First-principles data

Calculations on Ba2O9SrTi3 (P4/mmm) with PBEsol yield a cell volume per atom of 12.3 A^3/atom. Calculations on Sc2Se2Te (R3m) (biaxial ε∥ = -1%, (0001) plane) with PBE+D3(BJ) yield a cell volume per atom of 24.3 A^3/atom.